Calculated properties

DFT-LDA run on Al2BAs3 [I-4m2], -0.5% biaxial strain in the (110) plane finished: energy difference ΔE with respect to the unstrained lattice = 0.473 meV/atom, mean in-plane normal stress in the tension-positive convention = -0.754 GPa
rigid-ion Morse (force field) run on MgZnO2 [R-3m], -1.6% uniaxial strain along [1-100] finished: energy difference ΔE with respect to the unstrained lattice = 2.080 meV/atom, longitudinal stress in uniaxial tension (+) or compression (−) = -4.494 GPa